DFT results

formula, space group, system, method, remark, result
ScInTe3, "Cmc21, No. 36", free holes, r2SCAN+SOC, "The undoped crystal's own electrons and holes change the coefficient by 10 μV/K or more up to 10¹⁸ per cm³ at 600 K and up to 10¹⁹ at 900 K, and the second set's often at heavier doping and lower temperature too. Those values hang on the gap, and on giving electrons and holes the same relaxation time. r2SCAN usually makes a gap too narrow. HSE06 gives these bands a gap of 0.86 eV", absolute Seebeck coefficient S(T = 900 K) at doping level N = 1e+18 cm⁻³ 43 μV K⁻¹; absolute Seebeck coefficient S(T = 900 K) at doping level N = 1e+19 cm⁻³ 248 μV K⁻¹; absolute Seebeck coefficient S(T = 900 K) at doping level N = 1e+20 cm⁻³ 188 μV K⁻¹; absolute Seebeck coefficient S(T = 900 K) at doping level N = 1e+21 cm⁻³ 57 μV K⁻¹
Sr2ScO3F, "P4/nmm, No. 129", free holes, r2SCAN+SOC, -, absolute Seebeck coefficient S(T = 900 K) at doping level N = 1e+18 cm⁻³ 759 μV K⁻¹; absolute Seebeck coefficient S(T = 900 K) at doping level N = 1e+19 cm⁻³ 561 μV K⁻¹; absolute Seebeck coefficient S(T = 900 K) at doping level N = 1e+20 cm⁻³ 364 μV K⁻¹; absolute Seebeck coefficient S(T = 900 K) at doping level N = 1e+21 cm⁻³ 187 μV K⁻¹
Ti3SnO8, "P2, No. 3", conduction electrons, r2SCAN+SOC, -, absolute Seebeck coefficient S(T = 900 K) at doping level N = 1e+18 cm⁻³ -746 μV K⁻¹; absolute Seebeck coefficient S(T = 900 K) at doping level N = 1e+19 cm⁻³ -548 μV K⁻¹; absolute Seebeck coefficient S(T = 900 K) at doping level N = 1e+20 cm⁻³ -352 μV K⁻¹; absolute Seebeck coefficient S(T = 900 K) at doping level N = 1e+21 cm⁻³ -173 μV K⁻¹
Mg3HgTe4, "P-43m, No. 215", conduction electrons, HSE06+SOC, -, absolute Seebeck coefficient S(T = 900 K) at doping level N = 1e+18 cm⁻³ -468 μV K⁻¹; absolute Seebeck coefficient S(T = 900 K) at doping level N = 1e+19 cm⁻³ -277 μV K⁻¹; absolute Seebeck coefficient S(T = 900 K) at doping level N = 1e+20 cm⁻³ -118 μV K⁻¹
stillwellite-type BaBPO5, -, conduction electrons, r2SCAN+SOC, -, absolute Seebeck coefficient S(T = 900 K) at doping level N = 1e+18 cm⁻³ -545 μV K⁻¹; absolute Seebeck coefficient S(T = 900 K) at doping level N = 1e+19 cm⁻³ -348 μV K⁻¹; absolute Seebeck coefficient S(T = 900 K) at doping level N = 1e+20 cm⁻³ -163 μV K⁻¹
Ag2CdGeO4, I-4, holes, r2SCAN+SOC, "The undoped crystal's own electrons and holes change the coefficient by 10 μV/K or more up to 10²⁰ per cm³ at 300 K, up to 10²⁰ at 600 K and up to 10²¹ at 900 K, and the second set's often at heavier doping and lower temperature too. Those values, of which some even have their sign reversed, hang on the overlap, and on giving electrons and holes the same relaxation time. r2SCAN can close a real gap. HSE06 gives these bands a gap of 0.83 eV", absolute Seebeck coefficient S(T = 900 K) at doping level N = 1e+18 cm⁻³ -57 μV K⁻¹; absolute Seebeck coefficient S(T = 900 K) at doping level N = 1e+19 cm⁻³ -54 μV K⁻¹; absolute Seebeck coefficient S(T = 900 K) at doping level N = 1e+20 cm⁻³ -23 μV K⁻¹; absolute Seebeck coefficient S(T = 900 K) at doping level N = 1e+21 cm⁻³ 93 μV K⁻¹
Ga5O7(OH), "P63mc, No. 186", free holes, HSE06+SOC, -, absolute Seebeck coefficient S(T = 900 K) at doping level N = 1e+18 cm⁻³ 861 μV K⁻¹; absolute Seebeck coefficient S(T = 900 K) at doping level N = 1e+19 cm⁻³ 663 μV K⁻¹; absolute Seebeck coefficient S(T = 900 K) at doping level N = 1e+20 cm⁻³ 465 μV K⁻¹; absolute Seebeck coefficient S(T = 900 K) at doping level N = 1e+21 cm⁻³ 269 μV K⁻¹
Ba2NF, "R-3m, No. 166", conduction electrons, HSE06+SOC, -, absolute Seebeck coefficient S(T = 900 K) at doping level N = 1e+18 cm⁻³ -667 μV K⁻¹; absolute Seebeck coefficient S(T = 900 K) at doping level N = 1e+19 cm⁻³ -469 μV K⁻¹; absolute Seebeck coefficient S(T = 900 K) at doping level N = 1e+20 cm⁻³ -275 μV K⁻¹; absolute Seebeck coefficient S(T = 900 K) at doping level N = 1e+21 cm⁻³ -108 μV K⁻¹
C10H18CaO5, "P-1, No. 2", free holes, r2SCAN+SOC, "The holes are so heavy that they may hop rather than move in bands, which the calculation assumes", absolute Seebeck coefficient S(T = 900 K) at doping level N = 1e+18 cm⁻³ 882 μV K⁻¹; absolute Seebeck coefficient S(T = 900 K) at doping level N = 1e+19 cm⁻³ 683 μV K⁻¹; absolute Seebeck coefficient S(T = 900 K) at doping level N = 1e+20 cm⁻³ 484 μV K⁻¹; absolute Seebeck coefficient S(T = 900 K) at doping level N = 1e+21 cm⁻³ 283 μV K⁻¹
KLiO, "Cmce, No. 64", conduction electrons, r2SCAN+SOC, -, absolute Seebeck coefficient S(T = 900 K) at doping level N = 1e+18 cm⁻³ -542 μV K⁻¹; absolute Seebeck coefficient S(T = 900 K) at doping level N = 1e+19 cm⁻³ -346 μV K⁻¹; absolute Seebeck coefficient S(T = 900 K) at doping level N = 1e+20 cm⁻³ -162 μV K⁻¹
Na5H7Se4O18, "P-1, No. 2", conduction electrons, HSE06+SOC, -, absolute Seebeck coefficient S(T = 900 K) at doping level N = 1e+18 cm⁻³ -564 μV K⁻¹; absolute Seebeck coefficient S(T = 900 K) at doping level N = 1e+19 cm⁻³ -367 μV K⁻¹; absolute Seebeck coefficient S(T = 900 K) at doping level N = 1e+20 cm⁻³ -180 μV K⁻¹
Bi4Te3Se3, "Cm, No. 8", free holes, r2SCAN+SOC, "The undoped crystal's own electrons and holes change the coefficient by 10 μV/K or more up to 10¹⁸ per cm³ at 300 K, up to 10¹⁹ at 600 K and up to 10²⁰ at 900 K, and the second set's often at heavier doping and lower temperature too. Those values, of which some even have their sign reversed, hang on the gap, and on giving electrons and holes the same relaxation time. r2SCAN usually makes a gap too narrow. HSE06 gives these bands a gap of 0.21 eV", absolute Seebeck coefficient S(T = 900 K) at doping level N = 1e+18 cm⁻³ -16 μV K⁻¹; absolute Seebeck coefficient S(T = 900 K) at doping level N = 1e+19 cm⁻³ 24 μV K⁻¹; absolute Seebeck coefficient S(T = 900 K) at doping level N = 1e+20 cm⁻³ 204 μV K⁻¹; absolute Seebeck coefficient S(T = 900 K) at doping level N = 1e+21 cm⁻³ 99 μV K⁻¹
BaSrHf2O6, "I-42m, No. 121", free holes, HSE06+SOC, -, absolute Seebeck coefficient S(T = 900 K) at doping level N = 1e+18 cm⁻³ 854 μV K⁻¹; absolute Seebeck coefficient S(T = 900 K) at doping level N = 1e+19 cm⁻³ 656 μV K⁻¹; absolute Seebeck coefficient S(T = 900 K) at doping level N = 1e+20 cm⁻³ 458 μV K⁻¹; absolute Seebeck coefficient S(T = 900 K) at doping level N = 1e+21 cm⁻³ 261 μV K⁻¹
CaBi2O6, "P42/mnm, No. 136", free holes, HSE06+SOC, -, absolute Seebeck coefficient S(T = 900 K) at doping level N = 1e+18 cm⁻³ 354 μV K⁻¹; absolute Seebeck coefficient S(T = 900 K) at doping level N = 1e+19 cm⁻³ 543 μV K⁻¹; absolute Seebeck coefficient S(T = 900 K) at doping level N = 1e+20 cm⁻³ 352 μV K⁻¹; absolute Seebeck coefficient S(T = 900 K) at doping level N = 1e+21 cm⁻³ 167 μV K⁻¹
Ag5VO4F2, "Amm2, No. 38", free holes, HSE06+SOC, -, absolute Seebeck coefficient S(T = 900 K) at doping level N = 1e+18 cm⁻³ 770 μV K⁻¹; absolute Seebeck coefficient S(T = 900 K) at doping level N = 1e+19 cm⁻³ 572 μV K⁻¹; absolute Seebeck coefficient S(T = 900 K) at doping level N = 1e+20 cm⁻³ 374 μV K⁻¹; absolute Seebeck coefficient S(T = 900 K) at doping level N = 1e+21 cm⁻³ 176 μV K⁻¹
Y2SiO5, "Pnma, No. 62", conduction electrons, r2SCAN+SOC, -, absolute Seebeck coefficient S(T = 900 K) at doping level N = 1e+18 cm⁻³ -767 μV K⁻¹; absolute Seebeck coefficient S(T = 900 K) at doping level N = 1e+19 cm⁻³ -569 μV K⁻¹; absolute Seebeck coefficient S(T = 900 K) at doping level N = 1e+20 cm⁻³ -374 μV K⁻¹; absolute Seebeck coefficient S(T = 900 K) at doping level N = 1e+21 cm⁻³ -191 μV K⁻¹